The etch step (*O)3SiF + HF(g) → (*O)2SiF2 + *OH (HF breaking the Si-O back bond, with a neighbouring group of the surface as the proton's relay) on amorphous SiO2 with 1.4 free OH per nm² (at the Si that starts bonded to F at 1.58, O at 1.63, O at 1.63 and O at 1.65 Å, whose 1.63 Å bond breaks, 1.45 nm² cell) was studied in HSE06-D3(BJ)//r²SCAN+rVV10 (remark: r2SCAN+rVV10 missed its lab check on barriers; one patch of a glass that a learned potential made; one site of one small amorphous model; other bonds change too; the surface is metastable, as it has a lower form), where its ΔE‡ relative to the adsorbed reactants equals 1.76 eV, its transition-state energy minus the sum of the isolated reactant energies equals 1.18 eV and its reverse activation barrier equals 2.42 eV. Within RPBE at r²SCAN's lattice, Al on Hf's site next to S on O's site in monoclinic HfO2 (space group P21/c) (charge +3, at a 3-fold site of O, C1 symmetry, local vibrational mode: the highest of 2, mainly a stretch of O-S) (remark: its lab check passed, but had no case like this) is found to have a harmonic vibrational frequency of 914 cm-1.